First-principles data

## Mg2InPN4 (space group Pc), neutral N vacancy, N-rich
r²SCAN results
formation enthalpy: 3.34 eV

## monoclinic Dy₃SbO₃ (space group C2/m)
r²SCAN+rVV10 results
electron density-of-states effective mass: 7.22 m_e
DOS effective mass md* for holes: 1.42 m_e
minimum CB to CB+1 separation ΔE_min around the CBM: 0.26 eV
m*e along the lightest axis: 1.52 m_e
largest principal value of the conduction-band effective mass tensor: 9.34 m_e
energy of the lowest opposite-spin conduction state above the conduction band minimum: 0.00 eV